{"formula": "gallium antimonide (GaSb)", "case": "K_Ga center", "xc": "HSE06 hybrid DFT", "nearest-neighbour distance dNN of K (neighbour: Sb), charge 0 [Å]": 3.04, "magnitude of the K displacement from its lattice site for defect charge 0 [Å]": 1.51, "nearest-neighbour distance dNN of K (neighbour: Sb), charge -2 [Å]": 2.99, "magnitude of the K displacement from its lattice site for defect charge -2 [Å]": 1.39}